Crystal	Symmetry	System	experimental value	Functional	Remark	Result
Ti2VCN2	I4/mmm	-	-	PET-OMAD-S (machine-learned potential)	-	elastic modulus C44 143.3 GPa; polycrystalline Poisson's ratio ν (Hill average) 0.235; aggregate compressional wave velocity V_P 9.517 km/s; speed of sound (shear waves, polycrystal) 5.601 km/s; Θ_D (elastic) 883.3 K
HfSn2GeO8	Cmm2	-	-	PET-OMAD-S (machine-learned potential)	-	volume 11.5 A^3/atom
Li4AuBr5	R3m	-	-	r2SCAN+D4	-	volume 25.5 A^3/atom
AlB2N3	Imm2	at 2 GPa	-	MN15	-	theoretical band gap 6.09 eV
AuPt2	C2/m	-	-	HSE12s	-	theoretical band gap 0.00 eV
Na2CaCd2Te4	C2/m	-	-	r²SCAN	without LO-TO splitting	highest Γ-point phonon frequency 201 cm^-1
Pb3Si5	R3m	-	-	HSE06	-	N(E) within ~0.2 eV of E_F 0.029 states/eV per atom
gahnite (zinc aluminate)	-	-2.25% uniaxial deformation along [110], cell otherwise fixed	unstrained ZnAl2O4 (spinel, Fd-3m): refractive index = 1.782 (at 589 nm)	HSE06+BSE	-	n(589 nm) with excitonic effects 1.825
Mg2ScWS6	R3	-	-	HSE06	-	formation energy from the elements -1.16 eV per atom
AsP3Te6	Cm	-	-	PET-MAD-S 1.6+D3(BJ) (machine-learned potential)	-	formation energy from the elements 0.09 eV per atom
GaAl2BN4	R3m	-	-	PBEsol	-	electron band mass 0.40 m_e
ordered Mo0.5W1.5IrNi	Fmm2	-	-	LDA	doubtful: it includes the strain energy of another functional's geometry	formation energy from the elements -0.14 eV per atom
MnGa2SO3	P1	-	-	PBEsol	not the ground state	volume 14.9 A^3/atom
ordered FeSn0.5Si1.5	I4mm	-	-	AM05	doubtful: it includes the strain energy of another functional's geometry	formation energy from the elements -0.29 eV per atom
CdZn2S2Se	I-4m2	-	-	r²SCAN	-	ρ 4.756 g/cc; average nearest-neighbor distance 2.402 Å; lattice parameter a 3.973 Å; c 17.09 Å; average distance from the Cd site to its 4 nearest neighbors 2.534 Å
NbTi2Mo5	I4/mmm	-	-	r²SCAN	-	ρ 8.750 g/cc; average nearest-neighbor distance 2.741 Å; lattice parameter a 6.332 Å; c 6.328 Å; average distance from the Ti site to its 8 nearest neighbors 2.741 Å